## orthorhombic Ge₄NiPt₃Y₂ in C222, #21, La at the Y position (La_Y), 1 in 6
optB88-vdW results
remark: doubtful: the cell isn't fully relaxed
energy of substitution: -0.3 eV

## monoclinic Ni₂Sc₂Si(010) surface in C2/c, #15, 5.0 Å film
AM05 results
workfunction: 3.0 eV

## monoclinic CaSb₇Te₆ in Cm, #8, middle pair
PET-MAD-S 1.6 (machine-learned potential) results
defect–defect interaction energy (negative if attractive): 1.827 eV

## hexagonal Cu₆MgZn₆ in P6/mmm, #191, neutral Zn vacancy (V_Zn) (6-fold site), 39-atom cell, from the pure elements
r²SCAN results
defect formation energy: 1.2 eV

## Na5HF4 in C2/m
GGA-PBEsol results
electron effective mass m*: 0.70 m_0

## trigonal vanadium(III) chloride (VCl₃) in P3̄1m, #162, neutral Cu at an interstitial site (Cuᵢ), 24-atom cell, V-rich
r²SCAN results
remark: doubtful: it includes the strain energy of another functional's geometry
defect formation energy: 0.3 eV

## Chevrel-phase Mo₆S₈Tl
rSCAN results
density of electronic states g(E) within roughly 0.4 eV on either side of the Fermi level: 0.592 states/eV per atom

## orthorhombic NbSSe₃W in Pmn2₁, #31, two-dimensional crystal, 2 layers
rVV10 results
remark: doubtful
workfunction: 5.6 eV

## trigonal beryllium selenide (BeSe) in P3̄m1, #164, As at the Se position (As_Se), 1 in 18
DFT-LDA results
remark: doubtful
total spin moment per cell: 0.000 μ_B
highest spin magnetic moment among all atomic sites: 0.000 μ_B

## orthorhombic GaPt₂Ti in Pmmn, #59
r²SCAN results
a: 4.622 Å
unit cell dimension b: 5.513 Å
lattice parameter c: 4.714 Å

## half-Heusler GePtTi in F4̄3m, #216, Lu at the Pt position (Lu_Pt), 12.5% Lu
GGA-PBEsol results
total spin moment per cell: 3 μ_B

## CrB-type scandium monosilicide in Cmcm, #63
r²SCAN+SOC results
density of electronic states g(E) within roughly 0.4 eV on either side of the Fermi level: 0.486 states/eV per atom